Computed values

crystal  space group  functional  DOS at the Fermi level [per eV per atom]
Cu13Ge3MoS16  P-43n  DFT-r2SCAN  0.30